DFT results

Within AMSET without the carriers' screening of phonons (r²SCAN's bands fitted to HSE06's, with spin-orbit coupling), Zn2PBr (#122) is found to have a POP share of the total hole scattering rate at 900 K (pure crystal) of 94 %, a best-to-worst-axis S²σ ratio at 900 K from AMSET, at the hole concentration that maximises the best-axis S²σ of 1.3, a doping-optimised p-type AMSET power factor along the most favourable axis at 900 K of 6.5 μW/(cm K²), a p-type conductivity at p = 10¹⁹ cm⁻³ and 900 K (AMSET) of 2 S/cm and an AMSET-calculated mobility at 900 K for a hole concentration of 10¹⁹ cm⁻³ of 1 cm²/Vs.